Simulation summary

Formula	Symmetry	Functional	Mean atomic volume [Å3/atom]
TaGeSi	I4mm	TPSS	15.1
Co4As3PSeS3	R3	DFT (PBEsol)	13.9